With HSE06 (partly with r2SCAN force constants) + T-matrix and Boltzmann transport, we obtain for a La atom occupying a Zn lattice site in wurtzite ZnO (P63mc, #186) (charge +1, no free-carrier scattering, 1e20 defects/cm³) (remark: the same calculation in r2SCAN missed its lab check on dopants that give free carriers; the defect's scattering is probably a little low; the longest shear waves are probably too slow) a mean phonon-defect scattering rate (0.5 THz) of 0.20 ns⁻¹ and a mean phonon-defect scattering rate (1 THz) of 4.4 ns⁻¹. Calculations on InGaZnO4 (R3m) with Al on 6.25% of the In sites (7.7×10²⁰ cm⁻³) (crystal with Ga and Zn in separate layers, periodic array of neutral dopants, at the undoped r2SCAN lattice, no spin-orbit coupling) with r²SCAN (remark: not checked against measurements) yield a band velocity relative to the undoped band's (corrected for the array's band folding, conduction band, at the level that one electron per dopant would reach) of 0.99, a spectral weight kept by the unfolded band (conduction band, at the level that one electron per dopant would reach) of 99 %, a share of the band on Al (conduction band, at the level that one electron per dopant would reach) of 0.4 % and a share of the band on the replaced atom before doping (conduction band, at the level that one electron per dopant would reach) of 1.8 %. Calculations on Hg4Pt (Im-3m, #229) (r2SCAN structure) with HSE06 + Boltzmann transport with a constant mean free path (remark: the same calculation in r2SCAN missed its lab check) yield an ordinary weak-field Hall coefficient at 295 K (negative if electron-like) of 22.2 ×10⁻¹⁰ m³/C. Calculations on an O atom (bonded to 2 Ga and 1 Zn; 3.47 Å from the defect) at an O vacancy holding one H (charge +1; as H on metal; the missing O was bonded to 2 Ga and 1 Zn; nearest metals Ga at 1.8 Å, Zn at 2.2 Å, Ga at 2.8 Å, Ga at 3.1 Å and Ga at 3.3 Å) in amorphous Ga-Zn oxide (Ga:Zn = 2:1) with r²SCAN (remark: not checked against measurements; a learned potential made the glass; without the cell's charged background, about 0.2 eV higher per unit of positive charge; with the core hole its sign may differ) yield an initial-state O 1s binding-energy shift (relative to its element's mean in the defect-free film) of -0.35 eV and an initial-state O 1s binding-energy shift (relative to the same atom without the defect) of -0.36 eV. Calculations on a free-standing 1.02 nm thick (100) film of Al3Sc (Pm-3m) (5 atomic layers, both faces Al-terminated, with 6 H atoms/nm² adsorbed in an ordered layer on the top face, 300 K, current along [010], by projection on atomic spheres) with r²SCAN yield a share of the ballistic conductance (on the adsorbed H) of 1.5 %, a share of the ballistic conductance (layer 1 from the top, Al) of 17.5 %, a share of the ballistic conductance (layer 2 from the top, Al/Sc) of 32.4 %, a share of the ballistic conductance (layer 3 from the top, Al) of 8.0 %, a share of the ballistic conductance (layer 4 from the top, Al/Sc) of 27.0 % and a share of the ballistic conductance (layer 5 from the top, Al) of 13.5 %. Calculations on *AlCl4 → *AlCl3 + *Cl on the Al/Ni-terminated NiAl(110) facet with harmonic transition-state theory on RPBE//rev-vdW-DF2 yield a log10 of the forward rate constant in s⁻¹ (200 °C) of 1.7, a log10 of the forward rate constant in s⁻¹ (300 °C) of 3.5, a log10 of the forward rate constant in s⁻¹ (400 °C) of 4.8 and a log10 of the backward rate constant in s⁻¹ (300 °C, per site at unit coverages) of 2.1. Calculations on Si_Ni at the NiAl(110)/α-quartz SiO2(0001) coincidence interface with O-terminated SiO2 (substituting for Ni 1.3 Å from the interface plane, one solute atom per 1.74 nm², matched at 15:8 surface cells, rotated by 30°, SiO2 strained by 2.9% and 0.8%) with r²SCAN (remark: not checked against measurements; an idealized interface, with no sites tried inside the SiO2; the partner has distorted) yield a segregation energy from a substitutional site in bulk NiAl (negative if bound) of -2.83 eV. With PBEsol, we obtain for YGa6 (P4/nbm) (r2SCAN structure) a mean Fermi velocity of 10.3 ×10⁵ m/s. With r2SCAN ΔSCF on r2SCAN+rVV10 geometries, we obtain for a C atom (in C10H9Co2O4; bonded to C and 2 Co, and to 2 Ru of the surface) of reacted dicobalt hexacarbonyl tert-butylacetylene (split into C10H9Co2O4 (on Al and Ru), 2 × CO (on Ru) and H (on Ru)) on clean RuAl(110) surface (coverage 1.00 per nm²) (remark: its lab check passed, but had no case like this; other products may be lower) a core-level C 1s binding energy (from the Fermi level, calibrated to one measured line) of 284.06 eV. Calculations on a single Bi adatom on Ag(111) with r2SCAN+rVV10 (remark: this method missed its lab check on barriers) yield a hopping diffusion barrier in the easiest direction of 0.056 eV. Calculations on the gas-phase ion-pair formation e⁻ + AlH(OSiMe3) → Al(OSiMe3)⁺ + H⁻ + e⁻ with PBE0-D3(BJ)//ωB97X-D3(BJ) (remark: not checked against measurements) yield a thermochemical threshold energy at 0 K of 9.33 eV. Calculations on a La atom occupying a Zn lattice site in GaInZnO4 (R3m, #160) (ordered model, charge +1, no free-carrier scattering, 1e20 defects/cm³) with PBEsol (partly with r2SCAN force constants) + T-matrix and Boltzmann transport (remark: the same calculation in r2SCAN missed its lab check on dopants that give free carriers; the defect's scattering is probably a little low; the real, disordered material conducts heat much less well) yield a mean phonon-defect scattering rate (0.5 THz) of 0.25 ns⁻¹, a mean phonon-defect scattering rate (1 THz) of 7.1 ns⁻¹, a mean phonon-defect scattering rate (1.5 THz) of 230 ns⁻¹, a mean phonon-defect scattering rate (2 THz) of 110 ns⁻¹, a mean phonon-defect scattering rate (3 THz) of 78 ns⁻¹ and a mean phonon-defect scattering rate (4 THz) of 60 ns⁻¹. Calculations on zb-GaN:Ca,Si with Ca on 25% and Si on 25% of cation sites (stress-free, one quasi-random Ga24Ca12Si12N48 cell) with r2SCAN+rVV10 (remark: not checked against measurements) yield an energy relative to the wurtzite phase of 82.9 meV per formula unit. With harmonic transition-state theory on optB88-vdW//rev-vdW-DF2, we obtain for the elementary step CH2N(CH2)NH2* + * → CH2NCH2* + NH2* on Ir(111) (remark: the same calculation in rev-vdW-DF2 missed its lab check on barriers) a log10 of the forward rate constant in s⁻¹ (200 °C) of 4.6, a log10 of the forward rate constant in s⁻¹ (300 °C) of 6.4, a log10 of the forward rate constant in s⁻¹ (400 °C) of 7.7 and a log10 of the backward rate constant in s⁻¹ (300 °C, per site at unit coverages) of 0.0. With PBEsol, we obtain for the H interstitial at a (011) twin boundary in C54-phase TiSi2 (0.88 solute atoms per nm², with a the shortest axis and c the longest) (remark: not checked against measurements) a segregation energy from the same sort of site in bulk TiSi2 (negative if bound) (most stable site) of -0.47 eV. Calculations on a cluster of 3 Mo atoms on the 2×1-reconstructed Si(100) surface with one F adsorbed on each dimer atom (lowest form found, including any reaction with the surface) with r2SCAN+rVV10 (remark: an atom lies within the surface; it reacts with the surface, and a lower structure may well be missing) yield a shortest Mo-Mo distance within the cluster of 2.32 Å, a shortest distance to a surface F atom of 1.85 Å, a net Bader charge on the cluster of 1.88 e, a net Hirshfeld spin moment on the cluster of 0.0 μB and an adhesion energy against the free cluster frozen in this shape (positive if bound) of 7.78 eV.